Simulation summary

| compound | space group | case | functional | calculated energy band gap [eV] |
|---|---|---|---|---|
| GaAlAsSb | R3m, #160 | +2% axial strain along [0001] at fixed cross-section | DFT-LDA | 0.3 |
| FeCo2NiB2 | Cm | - | DFT-LDA | 0.0 |